Task: estimate the r2SCAN hyperfine tensor result for NV (q = −1) in diamond.
Answer: b(¹³C) at C1 28.6 MHz